Simulation summary

compound	symmetry	case	method	remark	electron effective mass [mₑ]
ZrO2 (zirconia)	Pbcn	strained +4.5% in shear between [100] and [001]	PBEsol	doubtful	1.24
HfGe2TiO8	C2/m	+1% biaxial strain in the (010) plane	PBEsol	-	0.46